Calculated properties

gas-phase dissociation MgMe(OH) → Mg(OH) + CH3
functional: r²SCAN-D4//ωB97X-D3(BJ)
remark: not checked against measurements
bond dissociation energy at 0 K: 2.45 eV

the gas-phase dissociation AlMe(OH2) → AlMe + H2O
functional: r²SCAN-D4//ωB97X-D3(BJ)
remark: not checked against measurements
bond dissociation energy at 0 K: 0.34 eV